Computed values

crystal	system	theory	remark	O 1s binding energy shift in the initial-state approximation, relative to the O mean in the pristine film [eV]	initial-state ΔBE(O 1s) vs. the same atom without the defect [eV]
low-density amorphous InGaZnO4 (5.24 g/cm³)	O atom (bonded to 1 In and 2 Ga; 3.26 Å from the defect) at interstitial H (charge -1; as a hydroxyl; nearest metals Ga at 2.4 Å, Zn at 2.5 Å, Zn at 2.5 Å, In at 2.6 Å and In at 3.1 Å)	DFT (r2SCAN)	not checked against measurements; a learned potential made the glass; metals trap two of the electrons, and in HSE06 such forms are almost never as stable as charge +1; includes a lasting rearrangement of the glass; without the cell's charged background, about 0.2 eV higher per unit of positive charge; with the core hole its sign may differ	0.25	-0.09